LaGa3 (C2/m) by DFT (r2SCAN) => interband ε_2 averaged over 800–2500 nm 37